DFT results

HfO2 [Pca21], Si on Hf's site next to interstitial H, charge 0, spin 1/2, about C1 symmetry, nucleus: H with 1 O at 1.00 Å and 1 Hf at 2.57 Å, part of the defect, 1.88 Å from the atom with the most spin | HSE06 (remark: this charge is never the stable one; the electron may be partly the host's own) | principal ¹H hyperfine value (smallest in size): -40.2 MHz | principal ¹H hyperfine value (middle in size): -42.0 MHz | principal ¹H hyperfine value (largest in size): 67.2 MHz